DFT results

We ran Boltzmann equation in r2SCAN on Ag2BeSnTe4 (space group #121) and found that its share of the lattice thermal conductivity that is tunnelling between modes in r2SCAN at 300 K is 3.67 % and its mean width of the phonons, as a share of their frequency, in r2SCAN at 300 K is 2.8 %.
When Ti2Mo2C3 (space group #12) is calculated with DFT-r2SCAN, the resistivity at 300 K of a square wire 8 nm wide in r2SCAN, with any correction for spin-orbit coupling is 31.8 μΩ cm, the Drude lifetime of the electrons at 300 K in r2SCAN, with any correction for spin-orbit coupling is 13.9 fs, the phonon-limited resistivity at 77 K by Ziman's formula in r2SCAN, with any correction for spin-orbit coupling is 1.79 μΩ cm, the plasma energy in r2SCAN, with any correction for spin-orbit coupling is 4.04 eV, the rise of the phonon-limited resistivity with temperature at 300 K in r2SCAN, with any correction for spin-orbit coupling is 0.448 % per K and the ratio of the highest to the lowest resistivity by direction in r2SCAN, with any correction for spin-orbit coupling is 1.92.
We ran r2SCAN+rVV10 on the (01-18) surface of Hg2TeS (space group R3m) and found that its surface energy is 0.25 J/m2.
Experiment gives KTiNbO5 (Pnma) a band gap of 3.6 eV (powder). When KTiNbO5 (space group #62) is calculated with DFT-HSE06, the calculated band gap is 4.47 eV.
When Kurrol's salt (NaPO3) (space group #14) (temperature: 300) is calculated with Boltzmann equation in the hybrid HSE06, the mean lattice thermal conductivity at 300 K by the Boltzmann equation in HSE06 is 1.02 W/(m K), the lattice thermal conductivity in its worst direction at 300 K by the Boltzmann equation in HSE06 is 0.73 W/(m K), the ratio of the best direction's lattice thermal conductivity to the worst's at 300 K by the Boltzmann equation in HSE06 is 1.99, the mean width of the phonons, as a share of their frequency, at 300 K by the Boltzmann equation in HSE06 is 7.80 % and the share of the lattice thermal conductivity that is tunnelling between modes at 300 K by the Boltzmann equation in HSE06 is 44.63 %.
When BaCu(AsO4)F (space group #19) is calculated with r2SCAN+U, the bulk modulus is 76 GPa.
When Ga2AlAsTe3 (space group #8) is calculated with DFT-HSE06, the volume is 28.8 Å³/atom.
When ordered In0.75Al0.25As (space group #215) is calculated with r2SCAN+rVV10, without spin-orbit coupling, averaged at 300 K, over all directions, the mean hole mass is 0.51 mₑ.